DFT results

At the r²SCAN level, antiperovskite Lu3AlC in Pm-3m shows an interband imaginary permittivity ε″ at 0.5 eV of 26, an interband imaginary permittivity ε″ at 0.75 eV of 21, an interband imaginary permittivity ε″ at 1 eV of 17, an interband imaginary permittivity ε″ at 1.25 eV of 16, an interband imaginary permittivity ε″ at 1.5 eV of 14 and an interband imaginary permittivity ε″ at 2 eV of 13.

At the r²SCAN level, CuGe4Pd3Sr2 in P-4m2 shows an interband imaginary permittivity ε″ at 0.5 eV of 60, an interband imaginary permittivity ε″ at 0.75 eV of 26, an interband imaginary permittivity ε″ at 1 eV of 14, an interband imaginary permittivity ε″ at 1.25 eV of 11, an interband imaginary permittivity ε″ at 1.5 eV of 10 and an interband imaginary permittivity ε″ at 2 eV of 9.4.

According to r²SCAN, Au2In3Pd3 in P6_3/mcm has an interband imaginary permittivity ε″ at 3 eV of 8.9 and an interband imaginary permittivity ε″ at 5 eV of 6.5.

According to r²SCAN, NiPd2Pt in C2/m has an interband imaginary permittivity ε″ at 3 eV of 12 and an interband imaginary permittivity ε″ at 5 eV of 4.8.

According to r²SCAN, Ba3Bi4O12 in Im-3m has an interband imaginary permittivity ε″ at 0.5 eV of 18, an interband imaginary permittivity ε″ at 0.75 eV of 5.7, an interband imaginary permittivity ε″ at 1 eV of 2.6, an interband imaginary permittivity ε″ at 1.25 eV of 1.2, an interband imaginary permittivity ε″ at 1.5 eV of 0.65 and an interband imaginary permittivity ε″ at 2 eV of 1.3.

According to r²SCAN, SmIr4B4 in P42/n has an interband imaginary permittivity ε″ at 3 eV of 14 and an interband imaginary permittivity ε″ at 5 eV of 10.

At the r²SCAN level, CuFe4Pd5 in P4/mmm shows an interband imaginary permittivity ε″ at 3 eV of 12 and an interband imaginary permittivity ε″ at 5 eV of 5.7.

According to r²SCAN, Au2SnZn in Pmmn has an interband imaginary permittivity ε″ at 0.5 eV of 70, an interband imaginary permittivity ε″ at 0.75 eV of 39, an interband imaginary permittivity ε″ at 1 eV of 39, an interband imaginary permittivity ε″ at 1.25 eV of 27, an interband imaginary permittivity ε″ at 1.5 eV of 18 and an interband imaginary permittivity ε″ at 2 eV of 20.

According to r²SCAN, CaAg3Sb2 in Immm has an interband imaginary permittivity ε″ at 0.5 eV of 12, an interband imaginary permittivity ε″ at 0.75 eV of 12, an interband imaginary permittivity ε″ at 1 eV of 14, an interband imaginary permittivity ε″ at 1.25 eV of 13, an interband imaginary permittivity ε″ at 1.5 eV of 13 and an interband imaginary permittivity ε″ at 2 eV of 26.

At the r²SCAN level, Mg2PtSr2 in C2/c shows an interband imaginary permittivity ε″ at 3 eV of 5.7 and an interband imaginary permittivity ε″ at 5 eV of 2.6.

According to r²SCAN, AgCaCu2In3Y2 in Amm2 has an interband imaginary permittivity ε″ at 0.5 eV of 27, an interband imaginary permittivity ε″ at 0.75 eV of 37, an interband imaginary permittivity ε″ at 1 eV of 35, an interband imaginary permittivity ε″ at 1.25 eV of 31, an interband imaginary permittivity ε″ at 1.5 eV of 27 and an interband imaginary permittivity ε″ at 2 eV of 19.

At the r²SCAN level, MgNSc3 in Pm-3m shows an interband imaginary permittivity ε″ at 3 eV of 16 and an interband imaginary permittivity ε″ at 5 eV of 6.9.

At the r²SCAN level, Ag2Ga4Zn5 in C2/m shows an interband imaginary permittivity ε″ at 0.5 eV of 155, an interband imaginary permittivity ε″ at 0.75 eV of 119, an interband imaginary permittivity ε″ at 1 eV of 73, an interband imaginary permittivity ε″ at 1.25 eV of 62, an interband imaginary permittivity ε″ at 1.5 eV of 47 and an interband imaginary permittivity ε″ at 2 eV of 26.

At the r²SCAN level, LaOsSi in P4/nmm shows an interband imaginary permittivity ε″ at 3 eV of 12 and an interband imaginary permittivity ε″ at 5 eV of 11.

At the r²SCAN level, CaCu2Mg in R-3m shows an interband imaginary permittivity ε″ at 0.5 eV of 70, an interband imaginary permittivity ε″ at 0.75 eV of 39, an interband imaginary permittivity ε″ at 1 eV of 18, an interband imaginary permittivity ε″ at 1.25 eV of 10, an interband imaginary permittivity ε″ at 1.5 eV of 6.7 and an interband imaginary permittivity ε″ at 2 eV of 4.8.

At the r²SCAN level, Au3Ga2Pd in C2/m shows an interband imaginary permittivity ε″ at 3 eV of 9.5 and an interband imaginary permittivity ε″ at 5 eV of 6.1.

According to r²SCAN, PPd6SiSr2 in R-3m has an interband imaginary permittivity ε″ at 0.5 eV of 41, an interband imaginary permittivity ε″ at 0.75 eV of 40, an interband imaginary permittivity ε″ at 1 eV of 25, an interband imaginary permittivity ε″ at 1.25 eV of 13, an interband imaginary permittivity ε″ at 1.5 eV of 14 and an interband imaginary permittivity ε″ at 2 eV of 15.

According to r²SCAN, AlLaNiPd in P-3m1 has an interband imaginary permittivity ε″ at 3 eV of 12 and an interband imaginary permittivity ε″ at 5 eV of 5.9.

At the r²SCAN level, Ga3La2Mg6 in P-62m shows an interband imaginary permittivity ε″ at 3 eV of 13 and an interband imaginary permittivity ε″ at 5 eV of 4.5.

According to r²SCAN, AlPt4Si3Sr2 in P-4m2 has an interband imaginary permittivity ε″ at 0.5 eV of 89, an interband imaginary permittivity ε″ at 0.75 eV of 57, an interband imaginary permittivity ε″ at 1 eV of 39, an interband imaginary permittivity ε″ at 1.25 eV of 24, an interband imaginary permittivity ε″ at 1.5 eV of 18 and an interband imaginary permittivity ε″ at 2 eV of 11.

According to r²SCAN, Rh4InSb3 in Pm has an interband imaginary permittivity ε″ at 0.5 eV of 12, an interband imaginary permittivity ε″ at 0.75 eV of 18, an interband imaginary permittivity ε″ at 1 eV of 27, an interband imaginary permittivity ε″ at 1.25 eV of 31, an interband imaginary permittivity ε″ at 1.5 eV of 24 and an interband imaginary permittivity ε″ at 2 eV of 20.

At the r²SCAN level, GaGdZn in P6_3/mmc shows an interband imaginary permittivity ε″ at 3 eV of 12 and an interband imaginary permittivity ε″ at 5 eV of 11.

According to r²SCAN, TbRu2CP in Cmcm has an interband imaginary permittivity ε″ at 0.5 eV of 38, an interband imaginary permittivity ε″ at 0.75 eV of 28, an interband imaginary permittivity ε″ at 1 eV of 30, an interband imaginary permittivity ε″ at 1.25 eV of 28, an interband imaginary permittivity ε″ at 1.5 eV of 25 and an interband imaginary permittivity ε″ at 2 eV of 18.

According to r²SCAN, Au2Si4Th3 in C2/m has an interband imaginary permittivity ε″ at 0.5 eV of 55, an interband imaginary permittivity ε″ at 0.75 eV of 51, an interband imaginary permittivity ε″ at 1 eV of 36, an interband imaginary permittivity ε″ at 1.25 eV of 31, an interband imaginary permittivity ε″ at 1.5 eV of 28 and an interband imaginary permittivity ε″ at 2 eV of 18.

At the r²SCAN level, RhTaTi2 in P4/mmm shows an interband imaginary permittivity ε″ at 3 eV of 18 and an interband imaginary permittivity ε″ at 5 eV of 11.

According to r²SCAN, HfNiZn5 in P4/mmm has an interband imaginary permittivity ε″ at 3 eV of 12 and an interband imaginary permittivity ε″ at 5 eV of 5.9.

At the r²SCAN level, Rh4TiZn3 in P4/mmm shows an interband imaginary permittivity ε″ at 3 eV of 22 and an interband imaginary permittivity ε″ at 5 eV of 7.8.

According to r²SCAN, PdPtRhSn in F-43m has an interband imaginary permittivity ε″ at 0.5 eV of 51, an interband imaginary permittivity ε″ at 0.75 eV of 42, an interband imaginary permittivity ε″ at 1 eV of 30, an interband imaginary permittivity ε″ at 1.25 eV of 32, an interband imaginary permittivity ε″ at 1.5 eV of 21 and an interband imaginary permittivity ε″ at 2 eV of 20.

According to r²SCAN, In3La2Rh4 in Cmce has an interband imaginary permittivity ε″ at 3 eV of 14 and an interband imaginary permittivity ε″ at 5 eV of 7.9.

According to r²SCAN, Y3Pt4Ge4 in Immm has an interband imaginary permittivity ε″ at 3 eV of 16 and an interband imaginary permittivity ε″ at 5 eV of 8.6.

According to r²SCAN, PtAuZn in P2/m has an interband imaginary permittivity ε″ at 3 eV of 9.3 and an interband imaginary permittivity ε″ at 5 eV of 6.3.

According to r²SCAN, CaPd8PtSr2 in R-3m has an interband imaginary permittivity ε″ at 3 eV of 9.2 and an interband imaginary permittivity ε″ at 5 eV of 4.9.